Calculated properties

Task: estimate the MACE-MPA-0+D3(BJ) (machine-learned potential) result for ScBi$_3$Se$_4$Cl$_4$ (space group No. 8).
Answer: shear modulus (Hill average) 12.76 GPa, Young's modulus (Hill average) 32.99 GPa, highest zone-centre vibration of the computed cell 276.6 cm⁻¹, energy of mixing from BiSeCl and ScSeCl in the P63mc structure 1.264 meV/atom and Poisson's ratio (Hill average) 0.292

Task: estimate the PET-MAD-S 1.6 (machine-learned potential) result for La4Y4Bi3Sb (space group I4mm).
Answer: shear modulus (Hill average) 27.52 GPa, Young's modulus (Hill average) 70.87 GPa, highest zone-centre vibration of the computed cell 172.7 cm⁻¹, energy of mixing from LaYBi and LaYSb in the P4/nmm structure 1.369 meV/atom, Poisson's ratio (Hill average) 0.288 and longitudinal speed of sound in a polycrystal 3.584 km/s